Q: What does DFT (r2SCAN) give for magnesium at the coincidence-lattice interface of rhodium (111) with the nitrogen-terminated (111) face of TiN (lowest-energy site, one solute atom per 1.00 nm², 16:13 surface unit cell match, twist angle 13.9°, TiN strain -0.4% and -0.4%) (remark: an idealized interface, with no sites tried inside the TiN)?
A: The shortest Mg-N distance from the solute is 2.14 Å, the shortest Mg-Rh distance from the solute is 2.62 Å, the Bader charge of the Mg solute is 1.67 e and the Voronoi volume of the Mg solute is 12.8 Å³.